Calculated properties

| Formula | Symmetry | System | Theory | Calculated band gap [eV] |
|---|---|---|---|---|
| (010)-oriented orthorhombic Ti2TaNbO8 surface | Immm, no. 71 | 9.9 Å slab | r2SCAN meta-GGA | 0.0 |
| (100)-oriented triclinic Au8ZnAl2 surface | P-1, no. 2 | 9.0 Å slab | r2SCAN meta-GGA | 0.0 |